DFT (r2SCAN) gives CaSn2Se3 [Immm, no. 71] a unit-cell edge length a of 4.247 angstrom, a unit cell dimension b of 6.001 angstrom, a cell length c of 12.80 angstrom, a ρ of 5.235 g cm⁻³, an average nearest-neighbour interatomic distance of 2.989 angstrom and a shortest Se–X distance (X in the first shell) of 2.977 angstrom.